Computed values

r2SCAN with HSE06 band edges gives a Si-on-P substitution in monoclinic silver phosphide (Ag3P11) (Cm) (Wyckoff site 4b, x = 0.33, y = 0.28, z = 0.27, growth conditions minimizing the defect formation energy) a formation energy at the VBM for charge state 0 of 1.17 eV and a formation energy at the VBM for charge state -1 of 1.21 eV.
HSE06 predicts that C on O's site in rutile SnO2 (P42/mnm) (remark: C_O(+6) may not be converged; the host may rearrange around C_O(+6)) has a metastable (6+/5+) CTL above the VBM of 1.32 eV and a metastable (6+/5+) CTL below the CBM of 1.53 eV.
r2SCAN+rVV10 gives an orthorhombic InSbS3(102) slab (Pnma) (top layer S, then InSbS, from the bulk band edges) an electron affinity χ of 4.6 eV.
HSE06 predicts that a complex of an O-on-C substitution and a Ga-on-Si substitution in 4H-SiC has a pair binding energy for Fermi energy at the valence band edge (isolated defects minus complex) of 1.62 eV, a pair binding energy for Fermi energy at mid-gap (isolated defects minus complex) of 1.85 eV, a pair binding energy for Fermi energy at the conduction band edge (isolated defects minus complex) of 0.58 eV and a pair binding energy for neutral pair from neutral constituents (isolated defects minus complex) of 3.30 eV.
r2SCAN predicts that the (001) surface of Pr2AlGe6 (C2/m) (ending in 4 Ge over Al) has a work function Φ of 4.9 eV.
HSE06 gives a complex of a Li-on-Be substitution and a B-on-Be substitution in wurtzite BeO (P6_3mc) (remark: shallow levels aren't counted) a most positive stable net charge of 1 e.
r2SCAN with HSE06 band edges gives O vacancy in CdPtGeO5 (C2/c) (site 8f at 0.11 0.21 0.62) (remark: further charges may be stable) an unpaired electron count at charge 0 of 0.00, an unpaired electron count at charge -1 of 1 and an unpaired electron count at charge -2 of 0.00.
r2SCAN with HSE06 band edges gives H at an interstitial site in delafossite AgScO2 (R-3m) (equilibrated with the crystal's decomposition phases) a formation energy at the VBM for charge state +1 of 0.09 eV, a formation energy at the VBM for charge state 0 of 2.65 eV and a formation energy at the VBM for charge state -1 of 4.97 eV.
r2SCAN gives an orthorhombic intermetallic Ba3Au4Ga4(010) slab (Immm) (top layer Ba3Au4Ga4, then Ba3Au4Ga4) a surface relaxation Δz of the outer Ba atoms (relative to the slab center, outward positive) of 0.02 Å and a surface relaxation Δz of the outer Ga atoms (relative to the slab center, outward positive) of 0.02 Å.
r2SCAN with HSE06 band edges gives an O vacancy defect in tetragonal KNaNdTaO5 (P4/nmm) (Wyckoff 8j, x = 0.02, y = 0.02, z = 0.67) (remark: further charges may be stable) an unpaired electron count at charge +2 of 0.00, an unpaired electron count at charge +1 of 1 and an unpaired electron count at charge 0 of 0.00.
r2SCAN with HSE06 band edges predicts that a N-on-S substitution in tetragonal AcSF (P4/nmm) (remark: further charges may be stable) has a PL FWHM (300 K, hole capture, initial charge -1) of 0.54 eV.
HSE06 predicts that a complex of C at an interstitial site and a Bi substitutional in diamond cubic Si (Fd-3m) (remark: the host may rearrange around Bi_Si–C_i(0); the host may rearrange around Bi_Si–C_i(-1)) has a (0/-) CTL above the VBM of 0.79 eV and a (0/-) CTL below the CBM of 0.35 eV.
r2SCAN gives the (010) surface of TaV4B6 (Cmmm) (ending in V over B and B) a work function Φ of 3.5 eV.
r2SCAN gives the (01-18) surface plane of rhombohedral magnesium mercury sulfide (MgHgS2) (R3m) (top layer MgHgS2, then MgHgS2, from the bulk band edges) a valence band maximum below the vacuum level of 6.1 eV.
r2SCAN+rVV10 predicts that monoclinic platinum gold selenide (PtAuSe4) (C2/m) has an E_exf per unit area of 34.4 meV/Å^2, a per-atom exfoliation energy of 145 meV/atom, an exfoliation energy E_exf with the layer frozen at its bulk geometry of 45.6 meV/Å^2, a monolayer DOS at E_F of 0.35 per eV per atom and a work function of the layer of 5.28 eV.
r2SCAN with HSE06 band edges gives interstitial H in Li6NBr3 (Ibca) (in the growth that favours it most) a formation energy ΔE_f with the Fermi level at the center of the bandgap of -0.09 eV.
r2SCAN gives a rhombohedral intermetallic Y3ScAl8(0001) slab (R3m) (top layer 3 Al, then Y, Al, Y, 3 Al and Sc and, on the other side, top layer Y, then Al and Sc) a γ_avg of 1.37 J/m^2 and an isotropic part of the mean tensile surface stress of 1.6 N/m.
r2SCAN gives a monoclinic intermetallic CaMn2Bi2(10-1) slab (P2_1/m) (top layer Bi, then Mn) a specific surface energy of 0.5 J/m^2.
r2SCAN predicts that a self-trapped electron polaron in orthorhombic strontium calcium zinc phosphide (SrCaZnP2) (Cmc2_1) (remark: no self-trapped carrier was found) has a polaron stabilization energy of 0.00 eV.
HSE06 predicts that a complex of an O vacancy defect and a N-on-O substitution in quartz-type GeO2 (remark: N_O–v_O(0) has rearranged away from the named sites; N_O–v_O(-1) has rearranged away from the named sites) has a (0/-) CTL above the VBM of 4.10 eV and a (0/-) CTL below the CBM of 1.36 eV.
r2SCAN predicts that Al on Zn's site next to a vacancy of Te in ZnTe (F-43m) (remark: the host may rearrange around Al_Zn–v_Te(0); the host may rearrange around Al_Zn–v_Te(-1); Al_Zn–v_Te can rearrange into a lower defect) has a metastable (0/-) CTL above the VBM of 0.90 eV.
r2SCAN+rVV10 gives C3H5CuN4S (P21/c) a computed single-layer band gap of 2.63 eV.
r2SCAN+rVV10 with HSE06 band edges predicts that interstitial Te in Ca5MgTe6 (C2/m) (remark: further charges may be stable) has a (2+/+) CTL above the VBM of 0.41 eV, a (2+/+) CTL below the CBM of 1.96 eV, a (+/0) CTL above the VBM of 0.47 eV, a (+/0) CTL below the CBM of 1.90 eV, a (0/2-) CTL above the VBM of 2.32 eV and a (0/2-) CTL below the CBM of 0.05 eV.
HSE06 predicts that Mg on Cu's site in Cu2CdSnTe2S2 (Fmm2) has a (+/0) CTL above the VBM of 0.56 eV and a (+/0) CTL below the CBM of 0.00 eV.